RuCuF6 (P-31c) was studied in PBEsol, where its volume equals 12.2 Å³/atom.